We ran r2SCAN+rVV10 on a surface Mg atom (bonded to 5 O, and to O of the adsorbate; 0.1 Å above the adsorbate-free surface's top heavy atom) beside intact adsorbed iPrOH on bare MgO(100) (coverage 0.71 per nm²) and found that its minimum Mg–O bond length is 2.07 Å, its max. Mg-O bond distance is 2.20 Å and its r(Mg_surf–O_ads) is 2.18 Å.